{"formula": "Mn3WO6", "sg": "R-3", "case": "Mo substituting for W (site 1 of 2), 1 in 4", "xc": "AK13", "remark": "not the ground state", "onset of strong absorption (10 per μm) [eV]": 1.103, "reflectance at 589 nm [%]": 20.54, "refractive index at 589 nm": 2.112, "extinction coefficient at 589 nm": 0.973, "refractive index at 193 nm": 2.097, "extinction coefficient at 193 nm": 0.863}
{"formula": "Al8Cd2As7PS2", "sg": "Pm", "xc": "r2SCAN0", "onset of strong absorption (10 per μm) [eV]": 4.388, "reflectance at 589 nm [%]": 20.74, "refractive index at 589 nm": 2.673, "extinction coefficient at 589 nm": 0.000, "refractive index at 193 nm": 2.765, "extinction coefficient at 193 nm": 2.978}
{"formula": "Zn4S3Se", "sg": "Cm", "xc": "r2SCAN", "onset of strong absorption (10 per μm) [eV]": 3.846, "reflectance at 589 nm [%]": 19.39, "refractive index at 589 nm": 2.573, "extinction coefficient at 589 nm": 0.004, "refractive index at 193 nm": 2.988, "extinction coefficient at 193 nm": 2.457}
{"formula": "ZrZnAgCuSe4", "sg": "C2", "xc": "PBEsol", "onset of strong absorption (10 per μm) [eV]": 1.806, "reflectance at 589 nm [%]": 40.72, "refractive index at 589 nm": 4.087, "extinction coefficient at 589 nm": 1.304, "refractive index at 193 nm": 1.926, "extinction coefficient at 193 nm": 1.495}
{"formula": "CsK3H4S2Se2", "sg": "P1", "xc": "HSE06", "onset of strong absorption (10 per μm) [eV]": 4.899, "reflectance at 589 nm [%]": 7.578, "refractive index at 589 nm": 1.760, "extinction coefficient at 589 nm": 0.000, "refractive index at 193 nm": 1.792, "extinction coefficient at 193 nm": 0.555}
{"formula": "HfCu2Se2S", "sg": "P21/m", "xc": "PBEsol", "onset of strong absorption (10 per μm) [eV]": 1.561, "reflectance at 589 nm [%]": 42.11, "refractive index at 589 nm": 4.004, "extinction coefficient at 589 nm": 1.620, "refractive index at 193 nm": 2.083, "extinction coefficient at 193 nm": 1.767}
{"formula": "V4Hg3ZnO14", "sg": "C2", "xc": "HSE06", "onset of strong absorption (10 per μm) [eV]": 3.726, "reflectance at 589 nm [%]": 14.92, "refractive index at 589 nm": 2.259, "extinction coefficient at 589 nm": 0.000, "refractive index at 193 nm": 2.358, "extinction coefficient at 193 nm": 1.156}
{"formula": "ZnHgV2O7", "sg": "C2", "xc": "LC-ωPBE", "onset of strong absorption (10 per μm) [eV]": 9.117, "reflectance at 589 nm [%]": 8.020, "refractive index at 589 nm": 1.790, "extinction coefficient at 589 nm": 0.000, "refractive index at 193 nm": 1.964, "extinction coefficient at 193 nm": 0.000}
{"formula": "Ga5AlN5As", "sg": "P3", "xc": "LDA", "onset of strong absorption (10 per μm) [eV]": 3.200, "reflectance at 589 nm [%]": 23.84, "refractive index at 589 nm": 2.904, "extinction coefficient at 589 nm": 0.106, "refractive index at 193 nm": 2.376, "extinction coefficient at 193 nm": 1.794}
{"formula": "TiCdTl2O4", "sg": "I-4", "xc": "r2SCAN", "onset of strong absorption (10 per μm) [eV]": 2.884, "reflectance at 589 nm [%]": 18.04, "refractive index at 589 nm": 2.476, "extinction coefficient at 589 nm": 0.000, "refractive index at 193 nm": 2.197, "extinction coefficient at 193 nm": 1.405}
{"formula": "RhIrP4", "sg": "Pc", "xc": "LC-ωPBE", "onset of strong absorption (10 per μm) [eV]": 6.301, "reflectance at 589 nm [%]": 24.31, "refractive index at 589 nm": 2.945, "extinction coefficient at 589 nm": 0.000, "refractive index at 193 nm": 4.515, "extinction coefficient at 193 nm": 0.378}
{"formula": "RuLaCa2O6", "sg": "R-3", "case": "Fe_Ru center, 1 in 4", "xc": "r2SCAN", "onset of strong absorption (10 per μm) [eV]": 2.040, "reflectance at 589 nm [%]": 25.95, "refractive index at 589 nm": 2.948, "extinction coefficient at 589 nm": 0.583, "refractive index at 193 nm": 2.116, "extinction coefficient at 193 nm": 1.011}
{"formula": "lead zirconate", "sg": "R-3c", "observed": "PbZrO3 (Pbam): refractive index 2.2 (at 589 nm, greatest principal value)", "xc": "r2SCAN", "onset of strong absorption (10 per μm) [eV]": 3.629, "reflectance at 589 nm [%]": 19.24, "refractive index at 589 nm": 2.563, "extinction coefficient at 589 nm": 0.000, "refractive index at 193 nm": 2.466, "extinction coefficient at 193 nm": 1.808}
{"formula": "AgLiCs2Br4", "sg": "P4mm", "xc": "M11", "onset of strong absorption (10 per μm) [eV]": 9.406, "reflectance at 589 nm [%]": 4.527, "refractive index at 589 nm": 1.540, "extinction coefficient at 589 nm": 0.000, "refractive index at 193 nm": 1.635, "extinction coefficient at 193 nm": 0.000}
{"formula": "Zr2Mo3WO16", "sg": "P1", "xc": "HSE06", "onset of strong absorption (10 per μm) [eV]": 4.771, "reflectance at 589 nm [%]": 14.42, "refractive index at 589 nm": 2.224, "extinction coefficient at 589 nm": 0.000, "refractive index at 193 nm": 2.461, "extinction coefficient at 193 nm": 1.328}
{"formula": "ordered GeSe0.25Te0.75", "sg": "Pm", "xc": "HSE06", "remark": "doubtful", "onset of strong absorption (10 per μm) [eV]": 0.868, "reflectance at 589 nm [%]": 71.69, "refractive index at 589 nm": 4.727, "extinction coefficient at 589 nm": 5.829, "refractive index at 193 nm": 1.268, "extinction coefficient at 193 nm": 2.419}
{"formula": "CuLaBaS3", "sg": "Cmcm", "xc": "GW (G0W0@r2SCAN)", "onset of strong absorption (10 per μm) [eV]": 3.495, "reflectance at 589 nm [%]": 20.02, "refractive index at 589 nm": 2.619, "extinction coefficient at 589 nm": 0.001, "refractive index at 193 nm": 2.540, "extinction coefficient at 193 nm": 1.538}
{"formula": "Cs2TeCl4I2", "sg": "I4/mmm", "xc": "PBEsol", "onset of strong absorption (10 per μm) [eV]": 2.092, "reflectance at 589 nm [%]": 30.31, "refractive index at 589 nm": 3.362, "extinction coefficient at 589 nm": 0.520, "refractive index at 193 nm": 2.226, "extinction coefficient at 193 nm": 0.728}
{"formula": "SnMg4Se2STe2", "sg": "Pm", "xc": "HSE03", "onset of strong absorption (10 per μm) [eV]": 2.263, "reflectance at 589 nm [%]": 33.95, "refractive index at 589 nm": 3.784, "extinction coefficient at 589 nm": 0.179, "refractive index at 193 nm": 1.978, "extinction coefficient at 193 nm": 2.197}
{"formula": "Pb2Sn2SeTe2S", "sg": "Pm", "xc": "r2SCAN", "onset of strong absorption (10 per μm) [eV]": 1.109, "reflectance at 589 nm [%]": 60.04, "refractive index at 589 nm": 5.190, "extinction coefficient at 589 nm": 3.693, "refractive index at 193 nm": 1.105, "extinction coefficient at 193 nm": 1.558}
{"formula": "GaAlMgGeN4", "sg": "Ima2", "xc": "LC-ωPBE", "onset of strong absorption (10 per μm) [eV]": 9.279, "reflectance at 589 nm [%]": 8.275, "refractive index at 589 nm": 1.808, "extinction coefficient at 589 nm": 0.000, "refractive index at 193 nm": 1.949, "extinction coefficient at 193 nm": 0.000}
{"formula": "Ag2ZnSiS4", "sg": "Fmm2", "xc": "B1WC", "onset of strong absorption (10 per μm) [eV]": 3.870, "reflectance at 589 nm [%]": 18.65, "refractive index at 589 nm": 2.520, "extinction coefficient at 589 nm": 0.001, "refractive index at 193 nm": 2.544, "extinction coefficient at 193 nm": 1.461}
{"formula": "TiCuNaF6", "sg": "P312", "xc": "r2SCAN", "onset of strong absorption (10 per μm) [eV]": 0.946, "reflectance at 589 nm [%]": 0.739, "refractive index at 589 nm": 1.188, "extinction coefficient at 589 nm": 0.000, "refractive index at 193 nm": 1.851}
{"formula": "ordered Hf0.5Zr0.5S2", "sg": "C2/c", "xc": "HSE06+D3", "onset of strong absorption (10 per μm) [eV]": 2.756, "reflectance at 589 nm [%]": 25.46, "refractive index at 589 nm": 3.037, "extinction coefficient at 589 nm": 0.000, "refractive index at 193 nm": 2.766, "extinction coefficient at 193 nm": 1.654}
{"formula": "Si2As2O", "sg": "Cmc21", "xc": "HSE06", "onset of strong absorption (10 per μm) [eV]": 3.168, "reflectance at 589 nm [%]": 24.57, "refractive index at 589 nm": 2.966, "extinction coefficient at 589 nm": 0.015, "refractive index at 193 nm": 2.114, "extinction coefficient at 193 nm": 2.257}
{"formula": "NaSbSe2", "sg": "C2/m", "xc": "CAM-B3LYP", "onset of strong absorption (10 per μm) [eV]": 4.229, "reflectance at 589 nm [%]": 23.23, "refractive index at 589 nm": 2.861, "extinction coefficient at 589 nm": 0.000, "refractive index at 193 nm": 2.703, "extinction coefficient at 193 nm": 3.280}
{"formula": "SrH2F4", "sg": "Fddd", "xc": "PBEsol", "onset of strong absorption (10 per μm) [eV]": 8.474, "reflectance at 589 nm [%]": 3.213, "refractive index at 589 nm": 1.437, "extinction coefficient at 589 nm": 0.000, "refractive index at 193 nm": 1.536, "extinction coefficient at 193 nm": 0.000}
{"formula": "B2AsP", "sg": "P-4m2", "xc": "r2SCAN", "onset of strong absorption (10 per μm) [eV]": 3.631, "reflectance at 589 nm [%]": 27.46, "refractive index at 589 nm": 3.202, "extinction coefficient at 589 nm": 0.019, "refractive index at 193 nm": 3.009, "extinction coefficient at 193 nm": 3.933}
{"formula": "Zr2CaSrO6", "sg": "Pmn21", "xc": "HSE06", "onset of strong absorption (10 per μm) [eV]": 5.883, "reflectance at 589 nm [%]": 11.21, "refractive index at 589 nm": 2.006, "extinction coefficient at 589 nm": 0.000, "refractive index at 193 nm": 2.752, "extinction coefficient at 193 nm": 0.472}
{"formula": "ordered SnSe0.5S0.5", "sg": "Pm", "xc": "M06-SX", "onset of strong absorption (10 per μm) [eV]": 1.670, "reflectance at 589 nm [%]": 53.62, "refractive index at 589 nm": 5.737, "extinction coefficient at 589 nm": 2.023, "refractive index at 193 nm": 1.061, "extinction coefficient at 193 nm": 2.270}
{"formula": "CaH4SeO6", "sg": "C2/c", "xc": "r2SCAN", "onset of strong absorption (10 per μm) [eV]": 5.815, "reflectance at 589 nm [%]": 6.279, "refractive index at 589 nm": 1.669, "extinction coefficient at 589 nm": 0.000, "refractive index at 193 nm": 1.976, "extinction coefficient at 193 nm": 0.306}
{"formula": "UMnO4", "sg": "Imma", "xc": "r2SCAN", "onset of strong absorption (10 per μm) [eV]": 1.317, "reflectance at 589 nm [%]": 16.05, "refractive index at 589 nm": 2.131, "extinction coefficient at 589 nm": 0.593, "refractive index at 193 nm": 2.031, "extinction coefficient at 193 nm": 1.109}